the reaction IrCp(CO)2* → IrCp(CO)* + CO* on Ir(111) precovered with 1.9 (Cp) per nm², 1.61 nm² cell | harmonic transition-state theory on r²SCAN+rVV10//rev-vdW-DF2 (remark: the same calculation in rev-vdW-DF2 missed its lab check on clean surfaces' barriers; the layer has a lower arrangement that the search missed; may be too fast, as any rise to the separated fragments isn't counted) | log10 of the reaction probability per collision from the gas (300 °C, if the layer doesn't block it) 0.0
CH<sub>3</sub>OH* dissociation to CH<sub>3</sub>O* + H* on Cl/Mo(110) with 8.9 Cl atoms/nm², lateral cell area: 1.12 nm² | harmonic transition-state theory on rev-vdW-DF2 (remark: this method missed its lab check on clean surfaces' barriers; the layer rearranges into a higher form than its reference, and a lower one may exist) | log10 of the backward rate constant in s⁻¹ (300 °C, per site at unit coverages) 1.1
Li/Ta co-doped zinc-blende GaN (8.33% Li and 8.33% Ta, as fractions of cation sites), cell and ions relaxed to zero stress, single Ga<sub>40</sub>Li<sub>4</sub>Ta<sub>4</sub>N<sub>48</sub> SQS cell | r²SCAN+rVV10 (remark: not checked against measurements) | lattice constant a 4.522 Å
zirconium substituting for aluminum near the interface of amorphous ZrO<sub>2</sub> on amorphous Al<sub>2</sub>O<sub>3</sub>, site in the amorphous Al<sub>2</sub>O<sub>3</sub> film, 5.0 Å off interface 1, CN = 5 (O) | HISS (remark: one site in one model; shallow levels aren't counted) | stable charge across the gap of amorphous ZrO2 1 e
polar o-Hf<sub>0.5</sub>Zr<sub>0.5</sub>O<sub>2</sub> with 6.25% of the cations replaced by Ag and 4.69% of the O sites left vacant as compensation, cell and ions relaxed to zero stress, single Hf<sub>15</sub>Zr<sub>15</sub>Ag<sub>2</sub>O<sub>61</sub> SQS cell, single-domain state, 1 along the long axis, 3 along P measured from the fluorite phase | HSE06 (remark: not checked against measurements) | piezoelectric constant d31 6.9 pm/V | piezoelectric constant d32 -5.9 pm/V | piezoelectric constant d15 7.1 pm/V | piezoelectric constant d24 13.1 pm/V
substitutional C on an O site with added H near the amorphous HfO<sub>2</sub>/amorphous In<sub>3</sub>GaZn<sub>2</sub>O<sub>8</sub> interface, d<sub>int</sub> = 0.5 Å (in a-In<sub>3</sub>GaZn<sub>2</sub>O<sub>8</sub>, from interface #1) | HSE06 (remark: one site in one model) | net spin moment (charge state +1) 0.00 μB
clean (10-10) surface of AlN, reaction C3H8(g) → CH(CH3)2* + H* (dissociative adsorption; CH(CH3)2 goes to the Al atom and H to the N atom) at two top atoms that face each other across a trough (bare Al and bare N), lateral cell size 1.23 nm² | rev-vdW-DF2//r²SCAN+rVV10 (remark: not checked against measurements) | adsorption energy before reaction (negative if bound) -0.53 eV | reaction energy (from the separated reactants to the product) -1.00 eV
wurtzite AlN(0001) capacitor with Ru(0001) electrodes under short-circuit boundary conditions, 8 cation planes thick, hcp Ru strained to fit the film, abrupt single-domain model, with 1/3 H added for each outermost cation at its top interface | RPBE on r²SCAN+rVV10 geometries (remark: not checked against measurements; sensitive to the k-mesh; such voltages were far off in lab checks, mostly with the wrong sign) | built-in voltage (top electron barrier minus bottom, at zero displacement field) 0.00 V
pristine Cu(100), ordered monolayer of the alcohol C12H26O (R-OH → RO* + ½ H2, R = dodecyl), molecular coverage 4.51 nm⁻², 2 per periodic cell | rev-vdW-DF2 | number of gauche bonds in the tails 0 per cell | mean number of bonds to the surface 3 per molecule | mean bond length from the molecule's O to the surface's Cu 2.10 Å
germanium atom replacing rhodium at the Σ3 [1-10](111) symmetric tilt grain boundary in RhAl of CsCl type, areal solute density 1/0.61 nm⁻² | PBEsol (remark: not checked against measurements; the fracture surfaces are metastable) | Rice-Wang change in the work of separation per solute atom (negative if embrittling) (solute at its most stable site on either fracture surface) -1.57 eV
β-Si3N4(0001) with 6.0 NH2 and 6.0 NH per nm², band of the C-C stretch of CH2 bonded to C and Si (mixed with the rock of CH3 bonded to C; the higher in wavenumber of 2 such; one mode per cell) at the reacting site after the step N-H* + Si(nPr)(OMe)3 → N-Si(nPr)(OMe)2* + MeOH, 1.5 nm² cell | rev-vdW-DF2 (remark: not checked against measurements; the product may have lower forms) | infrared intensity (per cell, field normal to the surface) 36 km/mol
the reactant complex of the gas-phase ligand exchange Ta(CH3)3Cl2 + GeH4 → TaH(CH3)2Cl2 + GeH3CH3, singlet | r²SCAN-D4//ωB97X-D3(BJ) (remark: not checked against measurements) | enthalpy at 298 K relative to the separated reactants -2.9 kJ/mol
the aqueous cleavage of the Ti-O bond of Ti(OH)3-OTi(OH)3 (a cluster model of TiO2) by OH⁻, 2 further explicit waters, etchant at 1 mol/L, hydrolysis | ωB97M-V/C-PCM//B3LYP-D4 (remark: this method missed its lab check; includes the metal's uptake of water; the metal may hold too few waters; forms with a further bridge, which can be much lower, were left out) | Gibbs energy of the reactant complex relative to the separated reactants (25 °C) -67.6 kJ/mol | Gibbs energy of the transition state relative to the separated reactants (Ti-O breaks, 25 °C) -27.7 kJ/mol | Gibbs energy of the product complex relative to the separated reactants (25 °C) -39.5 kJ/mol
the gas-phase ligand exchange SiHBr3 + SiH4 → SiH2Br2 + SiH3Br | ωB97X-D3(BJ) | Si-Br distance (reacting bond in the first reactant) 2.19 Å | Si-Br Mayer bond order (reacting bond in the first reactant) 1.22 | Hirshfeld charge on the Si in the first reactant 0.28 e | Si-H distance (reacting bond in the second reactant) 1.48 Å | Si-H Mayer bond order (reacting bond in the second reactant) 0.96 | Hirshfeld charge on the Si in the second reactant 0.29 e
the reaction CH3CHC* → CH2CHC* + H* on Al/Cu-terminated η2-CuAl(001) (axes b < c < a) | rev-vdW-DF2 (remark: this method missed its lab check; the barrier may be too low, as DFT didn't follow the whole path) | activation barrier from the adsorbed reactant 1.15 eV
OH-terminated α-cristobalite SiO<sub>2</sub>(101) with 4.9 single Si-OH groups per nm², band of the O-H stretch of weakly hydrogen-bonded OH bonded to Si (the 2nd highest in wavenumber of 3 such; one mode per cell) at the reacting site after the step Hf-O-H* + TiCl4 → Hf-O-TiCl3* + HCl (earlier: HfCl4 binds at O-H and loses Cl as HCl, then H2O replaces the grafted group's Cl with OH, releasing HCl (three times)), A<sub>cell</sub> = 1.6 nm² | r²SCAN+rVV10 (remark: such values missed their lab check in r2SCAN+rVV10; the product may have lower forms; rough for a hydrogen-bonded group) | anharmonic wavenumber (Morse estimate) 3525 cm-1
an extra B atom in amorphous W50Si20N30, relaxed from the largest voids, mean over sites | RPBE on r²SCAN geometries (remark: not checked against measurements; a learned potential made the glass; the glass settled further at some sites) | solution energy (against bulk B) 0.17 eV
deposition of W(s) from WBr₅(g) and 5/3 NH₃(g), releasing 5/6 N₂(g) and 5 HBr(g) | ωB97M-V with measured sublimation enthalpies (remark: this method missed its lab check) | reaction enthalpy at 298 K 0.77 eV
acid dissociation [Mn(CH<sub>2</sub>N<sub>5</sub>)(H<sub>2</sub>O)<sub>5</sub>]⁺ ⇌ [Mn(CH<sub>2</sub>N<sub>5</sub>)(OH)(H<sub>2</sub>O)<sub>4</sub>] + H⁺ in water, ligand, in any protonation state: 5-aminotetrazolate | PBE0-D3(BJ)/SMD//B3LYP-D4 with no outer waters and a literature proton hydration energy (remark: the same calculation in ωB97M-V/SMD missed its lab check; the method's mean absolute error on like measurements is 4.1 log units) | pKa at 25 °C 14.4
molybdenum on the silicon site near the a-SiO<sub>2</sub>/1L-MoS<sub>2</sub> interface, site in the amorphous SiO<sub>2</sub> film, 3.1 Å off interface 2, CN = 4 (O) | HSE06+D3(BJ) (remark: one site in one model; one charge is only metastable; includes a wider rearrangement of the stack; the defect moves or rebonds away from this site; not converged with the cell's size; this method missed its lab check; includes rebonding) | vertical level above valence band of monolayer MoS2 (charge -1 to 0) 0.60 eV | relaxation energy after the vertical transition (charge -1 to 0) 2.29 eV | mass-weighted displacement ΔQ between the charge states (0/-1) 9.2 amu^½ Å
Ge<sub>4</sub>Se<sub>3</sub>S (P-1, No. 2), tungsten interstitial defect (W<sub>i</sub>), ordered alloy | HSE06 (remark: a lower state may be missing; spin-orbit coupling matters here, and is left out; less sure for a partly filled d or f shell; this method missed its lab check) | transition level above valence band (0/-2) 1.08 eV | transition level below conduction band (0/-2) 0.39 eV
amorphous SrTiO3, reaction Ti-O + H2 → Ti-H + H-O of one molecule with one Ti-O bond, at one 1.99 Å bond picked as typical, with the attacked Ti bonded to 5 O, and the leaving O to 2 Ti and 2 Sr at angles of 86°, 97° and 101° to the bond | PBE0-D3(BJ) on r²SCAN+rVV10 geometries (remark: barely checked against measurements; a learned potential made the glass; other bonds change too; probably about 0.2 eV too low, to judge by coupled cluster on molecules; the search is unsure in glasses with a metal; reducing the cations instead may be far more favourable) | transition-state energy (relative to the free gas and the empty glass) 1.71 eV
gaseous InH2Ph, name: dihydrido(phenyl)indium | binary-encounter-Bethe (BEB) theory on Hartree-Fock orbitals with an ωB97M-V threshold (remark: this method missed its lab check) | peak total electron-impact ionization cross section 17.3 Å²
bare GaAs(111)B-(2×2), neutral Ge atom on Ga's site, lateral cell area of 1.66 nm² | r²SCAN+rVV10 (remark: this method missed its lab check; includes a rearrangement of the surface) | segregation energy from the sixth atomic layer to the second atomic layer (negative if favourable) -0.30 eV